First-principles data

[r2SCAN+D3(BJ)] S5 Sc6 Se1 in C2/m, no. 12, substitutional O impurity at the S site (site 2 of 3), substituted fraction x = 1/20: substitution energy = -0.49 eV
[DFT (r2SCAN)] Nb2 Pd1 S6 in C2/m, no. 12, two-dimensional structure, 1-layer-thick film: DOS near E_F (about ±0.2 eV) = 0.145 states/eV per atom